Calculated properties

At the hybrid DFT (HSE06) level, the Mn$_{Si}$ defect in 4H-SiC (P6$_3$mc) (4H polytype, charge 0, spin 3/2, on the hexagonal site of Si, about C3v symmetry, nucleus: Si with 4 C at 1.85 to 1.89 Å, 3.09 Å from the atom with the most spin, mean of 3 alike) (remark: may be spin-contaminated; the isotropic part lacks core polarization) shows a ²⁹Si principal hyperfine coupling constant (smallest in magnitude) of -2.35 MHz, a ²⁹Si hyperfine parameter A$_2$ (principal values ordered by magnitude) of -2.73 MHz and a largest-magnitude principal component of A(²⁹Si) of -4.12 MHz. At the hybrid DFT (HSE06) level, Au on Si's site next to interstitial O in diamond cubic Si (Fd-3m) (charge 0, spin 1/2, about Cs symmetry, nucleus: Si with 3 Si at 2.33 to 2.40 Å and 1 Au at 2.37 Å, 4.11 Å from the atom with the most spin) (remark: the isotropic part lacks core polarization) shows a ²⁹Si principal hyperfine coupling constant (smallest in magnitude) of 14.6 MHz, a ²⁹Si hyperfine parameter A$_2$ (principal values ordered by magnitude) of 15.2 MHz and a largest-magnitude principal component of A(²⁹Si) of 16.4 MHz.